Computed values

formula  symmetry  case  method  remark  result
Ru(0001)-(2×2) with 0.25 ML of O in hcp sites  -  I atom (bonded to Si) of intact adsorbed SiI4, adsorbed at an areal density of 0.99/nm²  r2SCAN ΔSCF on r2SCAN+rVV10 geometries  its lab check passed, but had no case like this; at best metastable, as a reacted form is lower; a charge-transfer final state, so the main line may lie higher  E_B(I 3d5/2) (E_F = 0, calibrated to one experimental line) 619.24 eV
amorphous SiO2 with 4.1 Si-CH3 per nm²  -  one impact of a neutral 25 eV Ar atom, incident along the normal, on a line that passes 1.54 Å from O 3.2 Å below the top and 1.40 Å from O 5.8 Å below the top, slab at 0 K, depths below the host's highest atom, negative above it  r2SCAN molecular dynamics  the total energy wasn't well conserved; one trajectory, not a mean; a learned potential made the glass  kinetic energy of the projectile at t = 465.2 fs 1.97 eV
bare TiN(100)  -  surface Ti atom (bonded to 5 N, and to Cl of the adsorbate; 0.1 Å above the adsorbate-free surface's top heavy atom; one of 2 alike) beside reacted SOCl2 (split into OS (on Ti) and 2 × Cl (on Ti)), coverage 0.86 per nm²  r2SCAN on r2SCAN+rVV10 geometries  other products may be lower  ground-state QTAIM charge of Ti 1.94 e; Bader charge of Ti with the core hole (hole charge included) 1.56 e
4H-SiC  -  Sc_Si–Cl_C pair, 4H polytype, charge +2, on the C site with 4 Si at 1.89 Å and the Si site with 4 C at 1.88 to 1.89 Å, atom: Sc with 4 C at 2.06 to 2.33 Å, 1 Cl at 2.49 Å and 3 Si at 2.66 to 2.67 Å, part of the defect  HSE06 ΔSCF on r2SCAN geometries  such values missed their lab check, which had only other elements  ΔE_B(Sc 2p) relative to Sc_Si (q = -1) 1.07 eV
HfSi2  Cmcm  isolated 0.83 nm thick (110) slab, 14 atomic layers, symmetric Si termination, as-cut d_12 = 0.38 Å to the subsurface Si layer, T = 300 K, I ∥ [001], atomic-sphere projection  DFT-r2SCAN  -  relative contribution of atomic layer 7 from the top (silicon) to the ballistic conductance 1.6 %
wurtzite-structure AlN containing 16.7 at.% calcium and 16.7 at.% silicon relative to total cations  -  (0001) thin film, in-plane biaxial strain +2%, one Al32Ca8Si8N48 quasirandom supercell, homogeneous ferroelectric switching along the path through the planar h-BN-like configuration  r2SCAN+rVV10  this method missed its lab check; real films switch at far lower fields  intrinsic coercive field from the maximum slope of the switching path, forward 34.0 MV/cm; E_c,int from the path's maximum slope, backward direction 34.9 MV/cm
monoclinic Ga2O3  -  Vac_O–Li_Ga pair, charge 0, on the O site with 3 Ga at 1.84 to 1.94 Å and the Ga site with 4 O at 1.84 to 1.87 Å, atom: Li with 3 O at 1.79 to 1.82 Å, part of the defect  r2SCAN ΔSCF  such values missed their lab check, which had only other elements  ΔE_B(Li 1s) relative to Li_Ga (q = -2) 0.37 eV; initial-state contribution to the Li 1s core-level shift relative to substitutional Li on the Ga site in charge state -2 0.48 eV; core-hole screening contribution to the Li 1s binding-energy shift with respect to substitutional Li_Ga with charge -2 -0.11 eV
gaseous CoCl(OH)  -  name: chloro(hydroxo)cobalt  binary-encounter-Bethe (BEB) theory on Hartree-Fock orbitals with an ωB97M-V threshold  not checked against measurements  total electron ionization cross section at 12 eV 0.0352 Å²; total electron ionization cross section at 15 eV 0.874 Å²; total electron ionization cross section at 20 eV 2.50 Å²